Relaxed structures from a DFT study of Zn on Hf's site near the interface of amorphous HfO2 on amorphous InGa3Zn2O8

They can include metastable forms and reference structures, such as a clean host or a free molecule. Learned potentials proposed many of the starting structures, and made any amorphous part.

A periodic cell (Ga30Hf39In10O160Zn21, net moment 2 μB), relaxed in r2SCAN:
260
Lattice="11 0 0 0 11 0 0 0 25.96" pbc="T T T"
O 6.187 8.46 0.016
Ga 0.872 4.807 0.138
O 0.762 1.429 0.484
O 4.436 10.989 0.518
Ga 1.677 9.338 0.553
O 4.477 5.775 0.666
O 3.345 8.487 0.815
Zn 4.793 1.866 0.906
O 10.28 5.771 0.927
O 0.311 8.129 0.897
In 9.959 2.597 1.311
O 7.761 9.88 1.32
O 1.825 5.509 1.615
Zn 7.284 0.81 1.673
O 7.147 5.849 1.698
Zn 7.042 7.951 1.784
In 9.795 9.74 1.862
Ga 4.515 9.803 1.979
O 1.026 10.372 1.967
O 6.244 2.624 2.052
Zn 5.731 4.55 2.111
Ga 1.509 1.279 2.205
O 3.234 2.042 2.185
O 9.3 0.9 2.339
Ga 0.496 6.742 2.258
In 3.47 6.775 2.386
O 8.981 7.691 2.38
O 0.677 3.071 2.515
O 8.859 3.763 2.612
Ga 8.858 5.644 2.586
Zn 2.675 3.851 2.74
O 5.197 8.097 2.796
O 5.802 0.057 2.938
O 1.726 7.855 3.078
O 4.264 4.949 3.35
O 3.366 10.198 3.384
Zn 7.507 2.809 3.614
O 10.602 5.812 3.58
Zn 4.133 1.016 3.706
Ga 1.568 9.65 3.709
Ga 0.238 4.14 4.015
O 10.213 9.662 3.985
O 1.18 0.742 4.071
O 8.171 6.029 4.344
Ga 6.748 10.637 4.447
In 10.082 0.802 4.487
In 9.006 7.954 4.532
O 1.978 4.343 4.603
Ga 5.381 7.873 4.68
O 7.044 8.861 4.676
O 3.469 6.958 4.844
O 8.014 0.993 4.892
O 10.276 2.971 5.054
O 6.54 3.548 5.064
Ga 3.563 5.118 5.18
O 3.681 1.948 5.262
Ga 7.172 5.16 5.565
O 1.609 9.305 5.557
O 5.833 6.406 5.687
O 5.877 0.238 5.956
In 1.899 1.244 6.036
Ga 2.754 8.037 6.146
Zn 5.039 2.879 6.193
O 4.566 8.695 6.35
O 10.816 0.335 6.545
O 9.731 7.905 6.473
Zn 0.003 9.333 6.667
Ga 7.465 1.108 6.753
Ga 10.432 3.386 6.838
O 4.098 4.53 6.86
Ga 4.745 10.386 7.106
O 1.061 2.666 7.332
O 10.519 5.149 7.287
O 7.903 5.183 7.284
O 3.027 0.002 7.397
Zn 5.654 7.228 7.394
O 6.314 2.313 7.572
O 9.08 2.301 7.584
Ga 9.11 6.602 7.619
O 2.027 7.433 7.717
O 8.321 10.746 7.768
Ga 9.938 0.61 8.221
O 7.393 7.642 8.227
Zn 0.923 5.875 8.274
O 5.782 10.409 8.609
In 7.681 3.598 8.689
O 0.38 9.838 8.659
Ga 4.214 4.656 8.793
Ga 7.442 9.42 8.845
O 4.55 6.648 8.883
Ga 2.195 10.336 8.909
Zn 1.766 2.655 9.04
Zn 5.477 1.501 9.174
O 3.773 2.853 9.152
O 10.198 6.897 9.213
Ga 2.854 7.385 9.452
O 6.007 4.607 9.634
O 2.365 5.462 9.604
O 3.462 9.172 9.582
O 1.957 0.77 9.996
Ga 10.712 8.689 10.003
O 9.914 1.014 10.063
O 7.172 2.04 10.098
O 8.939 9.34 10.129
In 6.332 6.643 10.177
O 8.865 4.151 10.467
O 6.42 8.83 10.486
O 1.334 7.845 10.599
Ga 9.557 5.867 10.678
Ga 4.859 9.876 10.687
O 4.862 0.696 10.8
O 1.136 3.142 10.785
Ga 8.299 0.913 11.012
Zn 0.492 0.455 11.166
In 3.341 1.999 11.196
O 8.153 6.86 11.193
Ga 1.851 4.816 11.414
Zn 7.21 3.464 11.56
O 3.549 4.03 11.694
O 10.976 5.328 11.699
Ga 7.948 8.799 11.683
O 5.098 6.682 11.875
O 0.086 9.614 11.861
In 10.266 3.129 12.007
O 7.681 10.673 12.22
O 4.492 9.356 12.4
O 8.35 2.086 12.512
Ga 4.757 5.058 12.52
Ga 1.14 8.056 12.49
O 2.107 6.344 12.819
O 2.862 0.971 12.949
O 0.019 1.303 12.871
O 6.237 4.102 13.018
Zn 5.687 8.058 13.193
O 1.317 3.764 13.35
O 10.592 7.426 13.419
O 7.585 8.252 13.382
Zn 10.364 10.397 13.466
Zn 3.444 10.225 13.64
O 9.719 4.178 13.818
Hf 0.236 5.53 13.864
Hf 7.424 0.803 14.076
Hf 1.622 1.999 14.089
O 2.11 8.621 14.074
O 4.279 5.238 14.366
Zn 8.934 7.498 14.516
O 5.753 2.009 14.726
Hf 3.174 6.921 14.698
O 8.902 10.659 14.735
O 4.918 7.932 14.978
Hf 5.673 3.991 15.067
O 0.467 10.675 15.077
O 8.509 2.126 15.332
O 6.11 10.596 15.279
O 1.653 5.678 15.353
O 3.117 2.5 15.502
O 3.263 10.597 15.54
O 7.273 5.037 15.634
O 10.055 5.946 15.619
O 0.521 2.072 15.793
Hf 9.096 4.093 15.796
Hf 9.96 0.816 16.093
Hf 4.614 0.956 16.108
O 7.955 7.882 16.14
Hf 1.569 9.426 16.16
Hf 6.165 8.834 16.418
O 2.714 7.649 16.613
O 10.996 8.082 16.727
O 10.956 4.069 17.012
O 5.385 3.933 17.082
Hf 0.671 6.175 17.058
Hf 1.859 2.958 17.157
O 10.084 10.357 17.504
O 5.941 1.183 17.625
O 5.493 7.161 17.569
O 8.446 4.246 17.738
Hf 9.127 8.466 17.73
Hf 6.834 5.574 17.819
O 3.496 1.814 17.894
O 9.546 1.812 17.87
O 4.928 9.701 17.922
O 7.475 9.659 17.916
O 2.149 10.037 17.931
O 2.176 4.803 18
Hf 3.682 8.074 18.442
O 1.066 1.786 18.61
O 8.233 6.811 18.674
Hf 5.248 2.792 18.819
Hf 10.09 3.623 18.881
O 10.764 5.734 18.892
O 1.67 7.503 19.016
Hf 10.046 0.397 19.247
Hf 6.39 10.904 19.209
Hf 2.678 0.459 19.329
O 6.136 4.665 19.486
O 10.12 8.41 19.538
O 3.857 6.412 19.643
O 6.91 2.059 19.775
Hf 1.775 5.594 19.903
O 4.617 0.91 20.045
O 3.276 9.42 20.148
O 8.337 10.78 20.116
O 0.75 10.781 20.188
O 0.748 3.869 20.337
O 8.914 4.534 20.279
O 9.854 2.066 20.434
O 4.098 3.46 20.422
Hf 9.457 6.506 20.437
Hf 0.952 8.761 20.512
O 6.101 9.718 20.928
O 2.385 1.488 21.187
Hf 7.558 3.336 21.174
Hf 4.706 5.317 21.169
O 0.386 6.764 21.254
O 8.018 7.649 21.311
Hf 0.558 2.215 21.497
O 2.645 5.607 21.726
Hf 8.102 9.598 21.785
Hf 4.382 8.973 21.93
O 10.258 9.409 21.913
O 6.608 4.971 21.982
O 5.194 7.194 22.018
Hf 4.142 2.136 22.062
O 2.243 8.438 22.155
O 6.163 2.332 22.413
O 9.13 5.733 22.55
O 5.009 0.087 22.737
O 8.64 2.821 22.841
O 4.175 4.02 22.913
Hf 7.236 6.677 22.983
O 0.491 3.414 23.096
Hf 1.576 6.746 23.052
O 0.31 0.921 23.209
O 7.067 8.713 23.43
O 8.621 10.71 23.444
Hf 10.645 10.088 23.741
O 5.767 0.235 23.827
Hf 9.7 4.273 23.794
O 3.111 1.552 23.874
O 0.27 8.121 23.962
O 4.117 9.041 23.967
Hf 7.013 2.345 24.271
O 5.753 6.024 24.441
O 3.044 6.389 24.388
O 0.274 5.725 24.486
Hf 1.292 2.061 24.646
Hf 4.098 4.573 24.833
O 8.35 6.707 24.8
Zn 3.476 10.763 24.759
O 8.028 3.93 25.016
O 1.518 10.286 24.96
Hf 7.511 9.879 25.138
O 5.362 3.022 25.3
Hf 4.556 7.582 25.263
O 2.315 3.773 25.402
Hf 10.139 7.278 25.39
O 9.499 9.348 25.415
O 10.641 3.424 25.505
O 7.453 0.915 25.595
Zn 7.152 5.481 25.8

A periodic cell (Ga30Hf39In10O160Zn21, net moment 2 μB), relaxed in r2SCAN:
260
Lattice="11 0 0 0 11 0 0 0 25.96" pbc="T T T"
O 6.062 8.497 0.146
Ga 0.827 4.802 0.167
O 4.43 10.986 0.424
O 0.65 1.391 0.473
Ga 1.701 9.393 0.475
O 4.453 5.722 0.706
O 0.512 8 0.78
Zn 4.76 1.841 0.867
O 10.215 5.78 0.886
O 3.316 8.486 0.871
In 9.846 2.512 1.214
O 7.775 9.829 1.316
Zn 7.222 0.712 1.745
O 1.783 5.486 1.656
O 7.145 5.894 1.708
Zn 7.029 7.967 1.89
Ga 4.491 9.779 1.896
In 9.811 9.782 1.868
O 0.978 10.336 1.929
O 6.216 2.583 2.041
Zn 5.684 4.55 2.007
O 3.185 2.02 2.145
Ga 1.446 1.276 2.175
Ga 0.458 6.753 2.254
O 9.226 0.873 2.399
In 3.421 6.762 2.436
O 9.079 7.704 2.376
O 0.602 3.038 2.455
O 8.818 3.737 2.543
Ga 8.86 5.612 2.555
Zn 2.652 3.834 2.696
O 5.16 8.066 2.832
O 5.773 10.997 2.951
O 1.66 7.827 3.154
O 3.322 10.193 3.297
O 4.252 4.907 3.352
Zn 7.469 2.824 3.573
O 10.579 5.761 3.553
Zn 4.083 0.985 3.656
Ga 1.536 9.641 3.695
O 1.154 0.73 4.047
Ga 0.214 4.086 3.964
O 10.247 9.655 4.008
O 8.154 6.02 4.312
In 10.054 0.795 4.49
In 9.042 7.926 4.518
Ga 6.723 10.596 4.471
O 1.952 4.267 4.582
O 7.058 8.819 4.643
Ga 5.386 7.832 4.687
O 7.991 0.939 4.919
O 3.449 6.904 4.861
O 10.242 2.951 5.038
O 6.577 3.499 5.096
O 3.689 1.893 5.246
Ga 3.527 5.055 5.166
Ga 7.182 5.139 5.548
O 1.643 9.332 5.567
O 5.833 6.37 5.695
O 5.871 0.182 5.994
In 1.898 1.201 6.015
Ga 2.743 8.011 6.138
Zn 5.036 2.845 6.172
O 4.563 8.659 6.357
O 10.802 0.315 6.548
O 9.745 7.877 6.468
Zn 0.009 9.317 6.645
Ga 7.45 1.085 6.757
Ga 10.432 3.356 6.819
O 4.077 4.482 6.856
Ga 4.73 10.345 7.134
O 1.064 2.637 7.31
O 10.519 5.116 7.282
O 7.904 5.163 7.275
Zn 5.657 7.189 7.398
O 3.028 10.996 7.417
O 6.287 2.283 7.588
O 9.068 2.279 7.574
Ga 9.117 6.574 7.613
O 2.023 7.405 7.716
O 8.296 10.724 7.785
Ga 9.919 0.586 8.215
O 7.394 7.618 8.227
Zn 0.93 5.836 8.26
In 7.682 3.579 8.678
O 0.376 9.796 8.656
O 5.75 10.388 8.665
Ga 4.205 4.627 8.787
O 4.55 6.619 8.888
Ga 7.452 9.387 8.857
Ga 2.181 10.304 8.906
Zn 1.758 2.609 9.022
Zn 5.444 1.52 9.194
O 3.776 2.816 9.169
O 10.197 6.858 9.214
Ga 2.849 7.353 9.45
O 6.006 4.579 9.634
O 2.369 5.426 9.598
O 3.45 9.144 9.589
O 1.941 0.737 9.993
Ga 10.717 8.642 9.996
O 9.891 0.987 10.053
O 7.149 2.013 10.096
O 8.95 9.296 10.13
In 6.327 6.612 10.188
O 8.86 4.12 10.461
O 6.435 8.796 10.494
O 1.333 7.803 10.608
Ga 4.883 9.87 10.624
Ga 9.556 5.835 10.681
O 4.843 0.698 10.818
O 1.159 3.109 10.777
Ga 8.289 0.898 11.023
Zn 0.465 0.403 11.144
In 3.282 1.983 11.229
O 8.15 6.826 11.207
Ga 1.85 4.786 11.414
Zn 7.189 3.458 11.547
O 3.554 4.016 11.705
O 10.973 5.284 11.703
Ga 7.971 8.771 11.689
O 5.07 6.686 11.882
O 0.076 9.572 11.878
In 10.253 3.116 12.022
O 7.705 10.639 12.229
O 4.561 9.405 12.383
O 8.306 2.079 12.512
Ga 1.123 8.013 12.499
Ga 4.737 5.057 12.551
O 10.955 1.267 12.822
O 2.108 6.299 12.835
O 2.798 0.908 12.943
O 6.258 4.144 13.007
Zn 5.691 8.054 13.175
O 1.286 3.688 13.347
O 10.586 7.37 13.426
O 7.591 8.211 13.39
Zn 10.36 10.387 13.475
Zn 3.438 10.193 13.626
O 9.707 4.156 13.847
Hf 0.25 5.479 13.884
Hf 7.404 0.791 14.092
Hf 1.532 1.902 14.111
O 2.11 8.602 14.056
O 4.307 5.224 14.405
Zn 8.933 7.421 14.547
O 5.712 2.02 14.721
Hf 3.174 6.901 14.72
O 8.917 10.659 14.742
O 4.922 7.926 14.954
Hf 5.763 4.009 15.069
O 0.545 10.811 15.059
O 6.111 10.594 15.255
O 8.439 2.115 15.354
O 1.663 5.645 15.377
O 3.001 2.389 15.508
O 3.3 10.536 15.527
O 7.358 5.032 15.647
O 10.081 5.918 15.639
O 0.346 2.229 15.749
Hf 9.164 4.041 15.854
Hf 9.933 0.839 16.107
Hf 4.59 0.956 16.108
O 7.956 7.853 16.158
Hf 1.571 9.451 16.158
Hf 6.164 8.838 16.414
O 2.706 7.659 16.61
O 10.994 8.1 16.695
O 5.409 3.982 17.073
O 10.967 4.114 17.103
Hf 0.688 6.2 17.085
Hf 1.821 2.981 17.153
O 10.132 10.374 17.495
O 5.954 1.215 17.583
O 5.495 7.177 17.57
Hf 9.137 8.488 17.729
O 8.461 4.276 17.789
Hf 6.857 5.602 17.83
O 9.53 1.844 17.876
O 3.504 1.871 17.891
O 4.938 9.714 17.885
O 7.5 9.696 17.865
O 2.162 10.064 17.904
O 2.191 4.819 18.008
Hf 3.69 8.079 18.455
O 1.058 1.758 18.551
O 8.239 6.852 18.71
Hf 5.267 2.812 18.807
Hf 10.08 3.663 18.945
O 10.753 5.78 18.923
O 1.669 7.524 19.002
Hf 10.089 0.427 19.241
Hf 6.418 10.937 19.179
Hf 2.716 0.474 19.315
O 6.197 4.686 19.503
O 10.137 8.433 19.532
O 3.844 6.392 19.639
O 6.928 2.074 19.776
Hf 1.785 5.626 19.907
O 4.655 0.906 19.961
O 3.292 9.429 20.111
O 8.371 10.805 20.097
O 0.797 10.811 20.179
O 0.776 3.883 20.303
O 9.902 2.083 20.435
O 8.954 4.58 20.415
O 4.237 3.416 20.479
Hf 9.465 6.579 20.468
Hf 0.966 8.801 20.523
O 6.127 9.76 20.862
O 2.425 1.555 21.133
Hf 7.51 3.37 21.184
Hf 4.699 5.317 21.209
O 0.397 6.777 21.275
O 8.021 7.725 21.335
Hf 0.616 2.24 21.489
O 2.652 5.591 21.738
Hf 8.057 9.656 21.77
Hf 4.406 9.104 21.936
O 10.295 9.471 21.884
O 6.611 4.975 22.043
O 5.228 7.19 21.977
Hf 4.198 2.011 22.11
O 2.262 8.456 22.127
O 6.248 2.203 22.544
O 4.417 0.015 22.625
O 8.674 2.921 22.816
O 9.098 5.943 22.751
O 4.235 4.006 22.946
Hf 1.623 6.782 23.05
Hf 7.114 6.778 22.972
O 0.575 3.453 23.069
O 0.316 0.96 23.18
O 6.786 8.847 23.341
O 8.643 10.516 23.543
Hf 9.792 4.335 23.715
Hf 10.694 10.119 23.731
O 0.301 8.156 23.931
O 3.125 1.724 23.975
O 4.05 8.92 24.006
Hf 7.125 2.581 24.336
O 3.035 6.331 24.416
O 0.305 5.756 24.491
O 5.764 6.099 24.477
Zn 3.609 10.804 24.494
Hf 1.26 2.064 24.668
Hf 4.05 4.526 24.842
O 8.062 4.292 24.892
O 8.211 7.378 24.934
O 1.599 10.373 24.901
Hf 7.656 9.495 25.151
Hf 4.493 7.557 25.329
O 5.434 3.098 25.375
Hf 10.199 7.32 25.377
O 7.21 0.792 25.549
O 8.532 1.52 25.463
O 10.615 3.442 25.456
O 2.28 3.766 25.474
O 9.723 9.448 25.566
Zn 7.195 5.754 25.794

A periodic cell (Ga30Hf39In10O160Zn21, charge -1, net moment 1 μB), relaxed in r2SCAN:
260
Lattice="11 0 0 0 11 0 0 0 25.96" pbc="T T T"
Ga 0.838 4.843 0.164
O 6.064 8.529 0.168
O 0.697 1.398 0.469
Ga 1.734 9.416 0.494
O 4.164 10.979 0.511
O 4.464 5.705 0.73
Zn 4.725 1.805 0.841
O 0.441 8.097 0.849
O 10.219 5.824 0.919
O 3.311 8.444 0.897
In 9.875 2.504 1.219
O 7.807 9.922 1.293
Zn 7.263 0.816 1.521
O 1.784 5.517 1.664
O 7.149 5.874 1.706
Zn 7.045 7.986 1.837
Ga 4.485 9.77 1.924
In 9.837 9.805 1.852
Zn 5.664 4.542 1.968
O 1.048 10.364 1.964
O 6.166 2.594 2.069
Ga 1.469 1.283 2.175
O 3.194 2.041 2.181
Ga 0.481 6.785 2.263
In 3.445 6.756 2.436
O 9.012 7.745 2.372
O 9.373 0.869 2.471
O 0.628 3.052 2.464
Ga 8.866 5.633 2.538
O 8.878 3.75 2.586
Zn 2.636 3.848 2.699
O 5.182 8.06 2.842
O 5.806 0.027 2.865
O 1.696 7.834 3.177
O 4.241 4.9 3.368
O 3.388 10.167 3.4
Zn 7.465 2.856 3.529
Zn 4.125 1.003 3.643
O 10.585 5.808 3.564
Ga 1.575 9.648 3.718
Ga 0.185 4.109 3.946
O 10.287 9.633 4.02
O 1.195 0.737 4.082
O 8.176 6.034 4.315
Ga 6.745 10.624 4.38
In 10.09 0.795 4.495
In 9.043 7.944 4.507
O 1.92 4.275 4.605
Ga 5.409 7.85 4.688
O 7.068 8.855 4.652
O 8.02 0.922 4.92
O 3.467 6.89 4.883
O 10.263 2.959 5.049
O 6.611 3.515 5.085
O 3.717 1.93 5.235
Ga 3.505 5.043 5.161
Ga 7.204 5.153 5.542
O 1.649 9.32 5.591
O 5.877 6.402 5.704
O 5.86 0.189 5.914
In 1.932 1.246 6.007
Ga 2.75 7.999 6.138
Zn 5.074 2.868 6.154
O 4.567 8.659 6.352
O 9.735 7.887 6.471
O 10.823 0.324 6.561
Zn 0.009 9.322 6.64
Ga 7.43 1.042 6.725
Ga 10.454 3.372 6.818
O 4.099 4.495 6.844
Ga 4.743 10.357 7.083
O 1.085 2.652 7.312
O 10.534 5.126 7.298
O 7.928 5.161 7.272
O 3.046 0.014 7.399
Zn 5.654 7.202 7.401
O 6.317 2.268 7.557
O 9.103 2.297 7.582
Ga 9.119 6.584 7.616
O 2.034 7.398 7.719
O 8.312 10.723 7.767
Ga 9.918 0.61 8.201
O 7.397 7.617 8.23
Zn 0.929 5.85 8.289
O 5.781 10.382 8.588
In 7.69 3.563 8.664
O 0.397 9.788 8.651
Ga 4.215 4.632 8.775
Ga 7.442 9.393 8.847
O 4.548 6.624 8.884
Ga 2.198 10.314 8.887
Zn 1.772 2.633 9.027
Zn 5.462 1.491 9.168
O 3.776 2.837 9.156
O 10.199 6.872 9.215
Ga 2.851 7.36 9.455
O 6.017 4.588 9.586
O 2.369 5.437 9.61
O 3.458 9.15 9.573
O 1.945 0.748 9.969
O 9.903 0.971 10.038
Ga 10.719 8.664 10.005
O 7.168 2.016 10.084
O 8.942 9.301 10.124
In 6.326 6.614 10.183
O 8.861 4.132 10.443
O 6.421 8.811 10.48
O 1.336 7.811 10.606
Ga 9.554 5.843 10.681
Ga 4.857 9.856 10.68
O 4.833 0.676 10.78
O 1.136 3.119 10.766
Ga 8.303 0.905 11.016
Zn 0.485 0.418 11.139
In 3.309 1.973 11.213
O 8.146 6.834 11.185
Ga 1.846 4.778 11.43
Zn 7.207 3.45 11.54
O 3.547 4 11.704
O 10.968 5.295 11.701
Ga 7.952 8.78 11.689
O 5.083 6.657 11.867
O 0.08 9.578 11.864
In 10.26 3.126 12.036
O 7.69 10.653 12.213
O 4.51 9.34 12.394
O 8.336 2.082 12.501
Ga 4.738 5.04 12.546
Ga 1.129 8.013 12.501
O 10.962 1.265 12.809
O 2.107 6.296 12.829
O 2.791 0.909 12.922
O 6.249 4.11 12.987
Zn 5.692 8.031 13.196
O 1.276 3.691 13.335
O 10.583 7.377 13.417
O 7.597 8.215 13.384
Zn 10.373 10.394 13.473
Zn 3.451 10.198 13.636
O 9.701 4.17 13.84
Hf 0.244 5.491 13.89
Hf 7.402 0.787 14.094
Hf 1.539 1.902 14.112
O 2.098 8.595 14.064
O 4.31 5.223 14.393
Zn 8.916 7.417 14.55
O 5.707 2.011 14.72
Hf 3.175 6.904 14.726
O 8.926 10.665 14.731
O 4.92 7.916 14.972
Hf 5.762 4.003 15.069
O 0.557 10.828 15.055
O 8.434 2.114 15.348
O 6.122 10.593 15.255
O 1.659 5.646 15.379
O 2.993 2.389 15.507
O 3.301 10.543 15.527
O 7.359 5.029 15.62
O 10.078 5.92 15.637
O 0.328 2.251 15.73
Hf 9.164 4.042 15.858
Hf 9.933 0.846 16.107
Hf 4.598 0.957 16.129
O 7.95 7.843 16.171
Hf 1.565 9.452 16.165
Hf 6.162 8.842 16.428
O 2.699 7.662 16.61
O 10.99 8.1 16.697
O 5.402 3.969 17.052
O 10.963 4.118 17.11
Hf 0.69 6.202 17.102
Hf 1.815 2.985 17.158
O 10.135 10.376 17.489
O 5.973 1.228 17.587
O 5.484 7.19 17.579
Hf 9.134 8.484 17.746
O 8.449 4.282 17.775
Hf 6.849 5.62 17.828
O 9.524 1.849 17.873
O 3.507 1.879 17.89
O 4.932 9.733 17.874
O 7.5 9.694 17.872
O 2.167 10.063 17.9
O 2.188 4.823 18.011
O 1.053 1.739 18.525
Hf 3.677 8.089 18.467
O 8.228 6.85 18.721
Hf 5.273 2.826 18.823
O 10.737 5.778 18.927
Hf 10.059 3.664 18.954
O 1.652 7.52 18.995
Hf 10.106 0.431 19.238
Hf 6.426 10.95 19.193
Hf 2.726 0.475 19.323
O 6.132 4.734 19.462
O 10.129 8.428 19.539
O 3.824 6.412 19.65
O 6.933 2.096 19.804
O 4.665 0.906 19.944
Hf 1.782 5.631 19.924
O 3.289 9.43 20.108
O 8.386 10.816 20.092
O 0.805 10.802 20.171
O 0.771 3.882 20.291
O 9.911 2.078 20.445
O 8.922 4.552 20.409
O 4.24 3.409 20.488
Hf 9.455 6.548 20.488
Hf 0.953 8.796 20.539
O 6.147 9.761 20.858
O 2.42 1.574 21.114
Hf 4.717 5.317 21.206
Hf 7.533 3.306 21.285
O 0.391 6.769 21.281
O 8.048 7.725 21.352
Hf 0.619 2.255 21.51
O 2.649 5.595 21.749
Hf 8.077 9.665 21.773
Hf 4.41 9.123 21.944
O 10.312 9.472 21.884
O 6.63 4.96 22.019
O 5.256 7.183 21.976
Hf 4.2 1.992 22.136
O 2.254 8.45 22.133
O 4.345 0.004 22.603
O 6.238 2.18 22.578
O 9.092 5.883 22.71
O 8.694 2.827 22.894
O 4.255 4.032 22.938
Hf 7.124 6.771 22.977
O 0.559 3.479 23.08
Hf 1.62 6.779 23.071
O 0.344 0.973 23.19
O 6.835 8.85 23.337
O 8.671 10.596 23.509
Hf 10.711 10.13 23.735
Hf 9.755 4.321 23.764
O 0.282 8.153 23.937
O 3.117 1.787 23.975
O 4.092 8.883 24.002
Hf 7.127 2.423 24.443
O 3.018 6.33 24.449
O 0.271 5.78 24.512
O 5.756 6.088 24.484
Zn 3.594 10.798 24.502
Hf 1.284 2.113 24.668
Hf 4.072 4.517 24.83
O 8.041 4.231 24.91
O 8.212 7.302 24.911
O 1.591 10.33 24.893
Hf 7.596 9.642 25.122
O 6.608 0.486 25.194
Hf 4.507 7.554 25.333
O 5.43 3.088 25.407
Hf 10.165 7.361 25.393
O 10.644 3.477 25.492
O 2.29 3.805 25.5
O 9.688 9.479 25.529
Zn 7.215 5.72 25.785
O 8.331 1.649 25.918
